DFT results

| Formula | Symmetry | Method | Result |
|---|---|---|---|
| Zn2Ga8Al3 | No. 65 | r²SCAN | real relative permittivity (n² − k²) at 633 nm -44; imaginary permittivity ε″ at 633 nm 29 |
| NpFeC2 | No. 38 | r²SCAN | ΔE_f -0.2 eV per atom |
| Ba2AgZnSn2 | No. 187 | r²SCAN | calculated bandgap 0.0 eV |
| TlMn2Cl5 | No. 63 | HSE | largest unsigned sphere-projected magnetic moment among manganese sites 4.46 μB |